Q: What does harmonic transition-state theory on r2SCAN+rVV10//rev-vdW-DF2 give for the reaction Al(N(CH3)2)(C2H5)2* → Al(C2H5)2* + N(CH3)2* on Al-terminated D023-ZrAl3(110) (remark: the same calculation in rev-vdW-DF2 missed its lab check on barriers; a stray imaginary mode, so a lower structure may lie near; a reactant or product has no intact minimum; further bonds break past the saddle)?
A: The log10 of the forward rate constant in s⁻¹ (200 °C) is 6.9, the log10 of the forward rate constant in s⁻¹ (300 °C) is 8.1, the log10 of the forward rate constant in s⁻¹ (400 °C) is 9.0 and the log10 of the reaction probability per collision from the gas (300 °C) is 0.0.

Task: estimate the harmonic transition-state theory on rev-vdW-DF2 result for the reaction CH3CH2OH* → CH2CH2OH* + H* on Ir(111) precovered with 1.9 (EtCp) per nm² (1.61 nm² cell) (remark: this method missed its lab check on clean surfaces' barriers).
Answer: log10 of the forward rate constant in s⁻¹ (200 °C) 3.0, log10 of the forward rate constant in s⁻¹ (300 °C) 4.4, log10 of the forward rate constant in s⁻¹ (400 °C) 5.4 and log10 of the backward rate constant in s⁻¹ (300 °C, per site at unit coverages) 6.0

Q: What does harmonic transition-state theory on RPBE//rev-vdW-DF2 give for the reaction SiH3Cl* → SiH2Cl* + H* on Ni/Si-terminated NiSi(111) precovered with 1.3 iPr-amd per nm² (1.54 nm² cell, iPr-amd: N,N'-diisopropylacetamidinate) (remark: an adsorbed state may be short-lived; getting through the layer probably has a higher barrier; no saddle, as the path falls straight to the products; the reactant is unbound in this method, so this means little)?
A: The log10 of the forward rate constant in s⁻¹ (200 °C) is 0.9, the log10 of the forward rate constant in s⁻¹ (300 °C) is 2.7 and the log10 of the forward rate constant in s⁻¹ (400 °C) is 4.0.

Q: What does harmonic transition-state theory on r2SCAN+rVV10//rev-vdW-DF2 give for the reaction Ti(CH3)2Cp2* → Ti(CH3)2(Cp)* + (Cp)* on Si-terminated C54-TiSi2(111) precovered with 8.8 Si per nm² (in-plane cell area 1.82 nm²) (remark: the same calculation in rev-vdW-DF2 missed its lab check on clean surfaces' barriers; a pose with a barely broken bond is lower; an adsorbed state may be short-lived; the search may have missed a lower arrangement of the layer; may be too fast, as any rise to the separated fragments isn't counted)?
A: The log10 of the forward rate constant in s⁻¹ (200 °C) is -0.3, the log10 of the forward rate constant in s⁻¹ (300 °C) is 1.9 and the log10 of the forward rate constant in s⁻¹ (400 °C) is 3.5.

Task: estimate the harmonic transition-state theory on rev-vdW-DF2 result for the reaction Rh(EtCp)(cod)* → Rh(EtCp)* + cod* on Rh(111) precovered with 5.7 NH per nm² (1.57 nm² cell, cod: 1,5-cyclooctadiene) (remark: this method missed its lab check on clean surfaces' barriers; the barrier may be too high, as the path starts above the reactants' lowest state; DFT didn't follow the whole path; may be too fast, as any rise to the separated fragments isn't counted).
Answer: log10 of the forward rate constant in s⁻¹ (200 °C) -14.5, log10 of the forward rate constant in s⁻¹ (300 °C) -9.6, log10 of the forward rate constant in s⁻¹ (400 °C) -6.2 and log10 of the reaction probability per collision from the gas (300 °C, if the layer doesn't block it) -19.6

Task: estimate the harmonic transition-state theory on r2SCAN+rVV10//rev-vdW-DF2 result for the reaction Al(CH3)2Cl* → Al(CH3)2* + Cl* on Al/Ni-terminated NiAl(110) precovered with 3.0 (EtCp) per nm² (1.64 nm² cell) (remark: the same calculation in rev-vdW-DF2 missed its lab check on clean surfaces' barriers; it may split as it lands; getting through the layer probably has a higher barrier; may be too fast, as any rise to the separated fragments isn't counted).
Answer: log10 of the forward rate constant in s⁻¹ (200 °C) -2.1, log10 of the forward rate constant in s⁻¹ (300 °C) 0.3 and log10 of the forward rate constant in s⁻¹ (400 °C) 2.0

Task: estimate the harmonic transition-state theory on RPBE//rev-vdW-DF2 result for CH3N(CH)CH2* → CH3N(CH)CH* + H* on Al/Ru-terminated RuAl(110).
Answer: log10 of the forward rate constant in s⁻¹ (200 °C) 8.1, log10 of the forward rate constant in s⁻¹ (300 °C) 8.9, log10 of the forward rate constant in s⁻¹ (400 °C) 9.5 and log10 of the backward rate constant in s⁻¹ (300 °C, per site at unit coverages) 5.0

Task: estimate the harmonic transition-state theory on rev-vdW-DF2 result for the reaction Ru(CH2CHCHCH2)(PhEt)* → Ru(CH2CHCHCH)(PhEt)* + H* on Ru(0001) precovered with 10.1 H per nm² (1.59 nm² cell, PhEt: ethylbenzene) (remark: this method missed its lab check on clean surfaces' barriers; an adsorbate's ring lies on the surface, and has nearly left its metal; the search may have missed a lower arrangement of the layer; may be too fast, as any rise to the separated fragments isn't counted).
Answer: log10 of the forward rate constant in s⁻¹ (200 °C) 6.8, log10 of the forward rate constant in s⁻¹ (300 °C) 7.8 and log10 of the forward rate constant in s⁻¹ (400 °C) 8.4

Task: estimate the harmonic transition-state theory on r2SCAN+rVV10//rev-vdW-DF2 result for the reaction Hf(NH2)F4* → Hf(NH)F4* + H* on Hf/N-terminated HfN(100) (remark: the same calculation in rev-vdW-DF2 missed its lab check on barriers).
Answer: log10 of the forward rate constant in s⁻¹ (200 °C) 0.3, log10 of the forward rate constant in s⁻¹ (300 °C) 2.5, log10 of the forward rate constant in s⁻¹ (400 °C) 4.0 and log10 of the backward rate constant in s⁻¹ (300 °C, per site at unit coverages) -4.1

Q: What does harmonic transition-state theory on RPBE//rev-vdW-DF2 give for Mo(CH3C(O)CHC(CH2)O)(acac) dissociation to Mo(acac) + CH3C(O)CHC(CH2)O (all species adsorbed on Mo(111)) (acac: acetylacetonate) (remark: close to its periodic image, so may depend on the cell's size; the barrier may be far too high, as the path may not begin at the reactant's lowest pose)?
A: The log10 of the forward rate constant in s⁻¹ (200 °C) is 7.0, the log10 of the forward rate constant in s⁻¹ (300 °C) is 8.1, the log10 of the forward rate constant in s⁻¹ (400 °C) is 8.9 and the log10 of the backward rate constant in s⁻¹ (300 °C, per site at unit coverages) is 5.6.

Task: estimate the harmonic transition-state theory on r2SCAN+rVV10//rev-vdW-DF2 result for the reaction CHC* → CH* + C* on Al/Cu-terminated θ-CuAl2(101) (remark: the same calculation in rev-vdW-DF2 missed its lab check on barriers; the saddle has no imaginary mode on a rigid slab; the surface itself rearranges).
Answer: log10 of the forward rate constant in s⁻¹ (200 °C) -0.2, log10 of the forward rate constant in s⁻¹ (300 °C) 2.1 and log10 of the forward rate constant in s⁻¹ (400 °C) 3.7

Task: estimate the harmonic transition-state theory on optB88-vdW//rev-vdW-DF2 result for cleavage of SiH3Cl* into SiH3* and Cl* on CoSi(100) with Co/Si termination and 1.9 preadsorbed EtCp per nm² (in-plane cell area 1.56 nm²) (remark: the same calculation in rev-vdW-DF2 missed its lab check on clean surfaces' barriers; it may split as it lands).
Answer: log10 of the forward rate constant in s⁻¹ (200 °C) 9.1, log10 of the forward rate constant in s⁻¹ (300 °C) 9.7 and log10 of the forward rate constant in s⁻¹ (400 °C) 10.2

Q: What does harmonic transition-state theory on RPBE//rev-vdW-DF2 give for the reaction Ti(N(CH3)2)2Cl2* → Ti(N(CH3)2)2Cl* + Cl* on Al-terminated γ-TiAl(110) precovered with 5.8 C2H5 per nm² (in-plane cell area 1.37 nm²) (remark: the surface itself rearranges; the barrier may be too high, as the path starts above the reactants' lowest state; may include the slab's own magnetism; the program warned about an electronic state; the layer rearranges into a higher form than its reference, and a lower one may exist; may include a further rebuilding of the surface; may be too fast, as any rise to the separated fragments isn't counted; the reactant is unbound in this method, so this means little)?
A: The log10 of the forward rate constant in s⁻¹ (200 °C) is -14.3, the log10 of the forward rate constant in s⁻¹ (300 °C) is -9.9 and the log10 of the forward rate constant in s⁻¹ (400 °C) is -6.8.

Q: What does harmonic transition-state theory on rev-vdW-DF2 give for the reaction AlH2(EtCp)* → AlH(EtCp)* + H* on Al-terminated Ni2Al3(10-11) (remark: this method missed its lab check on barriers; an adsorbate's ring lies on the surface, and has nearly left its metal)?
A: The log10 of the forward rate constant in s⁻¹ (200 °C) is 10.7, the log10 of the forward rate constant in s⁻¹ (300 °C) is 11.6 and the log10 of the forward rate constant in s⁻¹ (400 °C) is 12.2.

Task: estimate the harmonic transition-state theory on r2SCAN+rVV10//rev-vdW-DF2 result for the reaction TiCp2* + H* → Ti(Cp)* + CpH* on Si/Ti-terminated Ti5Si3(0001) (remark: the same calculation in rev-vdW-DF2 missed its lab check on barriers; run without spin, with rev-vdW-DF2's change with spin added; the program warned about an electronic state; the saddle is only one stage's, and another may be higher; a much lower path may exist; DFT didn't follow the whole path).
Answer: log10 of the forward rate constant in s⁻¹ (200 °C, per site at unit coverages) -12.0, log10 of the forward rate constant in s⁻¹ (300 °C, per site at unit coverages) -7.6, log10 of the forward rate constant in s⁻¹ (400 °C, per site at unit coverages) -4.6 and log10 of the backward rate constant in s⁻¹ (300 °C, per site at unit coverages) 4.8

Task: estimate the harmonic transition-state theory on r2SCAN+rVV10//rev-vdW-DF2 result for the AlH(CH3)2* + CuI* → AlH(CH3)2I* + Cu* reaction on η2-phase CuAl(001) (Al/Cu-terminated, b < c < a) (remark: the same calculation in rev-vdW-DF2 missed its lab check on barriers).
Answer: log10 of the forward rate constant in s⁻¹ (200 °C, per site at unit coverages) -1.1, log10 of the forward rate constant in s⁻¹ (300 °C, per site at unit coverages) 1.4, log10 of the forward rate constant in s⁻¹ (400 °C, per site at unit coverages) 3.2 and log10 of the backward rate constant in s⁻¹ (300 °C, per site at unit coverages) 8.1

Task: estimate the harmonic transition-state theory on optB88-vdW//rev-vdW-DF2 result for the reaction CH2CHCHC* → CHCHCHC* + H* on Mo/Si-terminated tetragonal MoSi2(110) (remark: the same calculation in rev-vdW-DF2 missed its lab check on barriers).
Answer: log10 of the forward rate constant in s⁻¹ (200 °C) 6.5, log10 of the forward rate constant in s⁻¹ (300 °C) 7.7, log10 of the forward rate constant in s⁻¹ (400 °C) 8.5 and log10 of the backward rate constant in s⁻¹ (300 °C, per site at unit coverages) 7.8

Task: estimate the harmonic transition-state theory on RPBE//rev-vdW-DF2 result for the reaction ScCp2Cl* → ScCp2* + Cl* on Al/Sc-terminated Al3Sc(111) precovered with 2.5 (Cp) per nm² (2.03 nm² cell) (remark: an adsorbed state may be short-lived; the surface itself rearranges; may be too fast, as any rise to the separated fragments isn't counted).
Answer: log10 of the forward rate constant in s⁻¹ (200 °C) -1.6, log10 of the forward rate constant in s⁻¹ (300 °C) 0.8 and log10 of the forward rate constant in s⁻¹ (400 °C) 2.4

Task: estimate the harmonic transition-state theory on rev-vdW-DF2 result for the reaction SiH3N(CH3)2* → N(CH3)2* + SiH3* on Si-terminated CoSi2(111) precovered with 3.4 (EtCp) per nm² (in-plane cell area 1.49 nm²) (remark: this method missed its lab check on clean surfaces' barriers; the layer has a lower arrangement that the search missed; may be too fast, as any rise to the separated fragments isn't counted).
Answer: log10 of the forward rate constant in s⁻¹ (200 °C) -6.5, log10 of the forward rate constant in s⁻¹ (300 °C) -3.7, log10 of the forward rate constant in s⁻¹ (400 °C) -1.8 and log10 of the reaction probability per collision from the gas (300 °C, if the layer doesn't block it) -16.8

Q: What does harmonic transition-state theory on rev-vdW-DF2 give for the reaction MoF5* → MoF4* + F* on Si-terminated Mo3Si(110) precovered with 3.0 N(CH3)2 per nm² (in-plane cell area 1.35 nm²) (remark: this method missed its lab check on clean surfaces' barriers; the layer rearranges into a higher form than its reference, and a lower one may exist; may be too fast, as any rise to the separated fragments isn't counted)?
A: The log10 of the forward rate constant in s⁻¹ (200 °C) is 10.4, the log10 of the forward rate constant in s⁻¹ (300 °C) is 10.9, the log10 of the forward rate constant in s⁻¹ (400 °C) is 11.2 and the log10 of the reaction probability per collision from the gas (300 °C, if the layer doesn't block it) is 0.0.

Task: estimate the harmonic transition-state theory on optB88-vdW//rev-vdW-DF2 result for the reaction SiH3N(CH3)2* → SiH2N(CH3)2* + H* on Si-terminated MnP-type RhSi(011) (axes b < a < c) precovered with 10.1 F per nm² (in-plane cell area 1.58 nm²) (remark: the same calculation in rev-vdW-DF2 missed its lab check on clean surfaces' barriers; the surface itself rearranges; the layer rearranges into a lower form than its reference; it may split as it lands; the layer has a lower arrangement that the search missed; counts from the reactant's rearranged layer; may include a further rebuilding of the surface; may be too fast, as any rise to the separated fragments isn't counted).
Answer: log10 of the forward rate constant in s⁻¹ (200 °C) 10.7, log10 of the forward rate constant in s⁻¹ (300 °C) 11.0 and log10 of the forward rate constant in s⁻¹ (400 °C) 11.3

Task: estimate the harmonic transition-state theory on r2SCAN+rVV10//rev-vdW-DF2 result for the formation of 2 carbon adatoms from surface-bound C2 on the Si-terminated (110) facet of Mo5Si3 (remark: the same calculation in rev-vdW-DF2 missed its lab check on barriers).
Answer: log10 of the forward rate constant in s⁻¹ (200 °C) -6.8, log10 of the forward rate constant in s⁻¹ (300 °C) -3.4, log10 of the forward rate constant in s⁻¹ (400 °C) -1.0 and log10 of the backward rate constant in s⁻¹ (300 °C, per site at unit coverages) -3.2

Task: estimate the harmonic transition-state theory on rev-vdW-DF2 result for Mo(HBr)NBr2_ads → MoNBr2_ads + HBr_ads on Mo2N(001) (β phase, Mo/N surface termination) (remark: this method missed its lab check on barriers; a bond is so stretched that an adsorbate may be little more than its pieces; the saddle has no imaginary mode on a rigid slab).
Answer: log10 of the forward rate constant in s⁻¹ (200 °C) 12.2, log10 of the forward rate constant in s⁻¹ (300 °C) 12.2 and log10 of the forward rate constant in s⁻¹ (400 °C) 12.2

Q: What does harmonic transition-state theory on r2SCAN+rVV10//rev-vdW-DF2 give for the decomposition of adsorbed CH2CH to adsorbed C2H2 and adsorbed H on silicon-terminated HfSi(210) (indexed with b < c < a) (remark: the same calculation in rev-vdW-DF2 missed its lab check on barriers)?
A: The log10 of the forward rate constant in s⁻¹ (200 °C) is 3.1, the log10 of the forward rate constant in s⁻¹ (300 °C) is 4.8, the log10 of the forward rate constant in s⁻¹ (400 °C) is 6.1 and the log10 of the backward rate constant in s⁻¹ (300 °C, per site at unit coverages) is 6.5.